CuAgZnBr₄ (copper silver zinc bromide) [P1], P1 ordered phase, 50% dissimilar pairs
functional: OFR2
remark: doubtful: it includes the strain energy of another functional's geometry
energy relative to the P222 order: 13.69 meV/atom